| Formula | Space group | Case | Method | Remark | Result | experiment |
|---|---|---|---|---|---|---|
| LaLuAl₂O₆ | Pmma | Pmma order with 67% unlike pairs | r2SCAN+rVV10 | - | theoretical band gap 4.75 eV | - |
| 2H-tungsten ditelluride | - | - | MACE-MPA-0 (machine-learned potential) | doubtful: it includes the strain energy of another functional's geometry | E_f -0.10 eV atom⁻¹ | WTe2 (Pmn21): formation enthalpy = -38 kJ/mol, or -0.131 eV/atom (single crystal, 298.15 K, fluorine combustion calorimetry) |
| VSnTe4 | P3m1 | no spin | LDA (VWN) | - | D(E) averaged from about 0.4 eV below to about 0.4 eV above EF 0.955 states/eV per atom | - |
| InGa₂Al₃As₆ | Cm | -1% biaxial strain in the (001) plane | DFT-PBEsol | - | V/N 23.4 Å^3/atom | - |